Calculated properties

[DFT (r2SCAN)] Ca2BiTaO6 (Fm-3m, No. 225): hole eff. mass (directional harmonic avg.) = 0.344 m_0, total energy with respect to the Amm2 structure = 136.8 meV atom⁻¹
[PET-OMat-S (machine-learned potential)] Zn4TeSSe2 (Cm), -2.4% uniaxial strain along [010]: atomic volume = 23.9 Å³/atom
[r2SCAN+D3(BJ)] C12H8N2O4 (P-1, No. 2), under 2 GPa pressure (remark: doubtful): hole eff. mass (directional harmonic avg.) = 6.225 m_0
[DFT-LDA] CaCoAs2 (P4/nmm, No. 129), under 6 GPa pressure: calculated band gap = 0.00 eV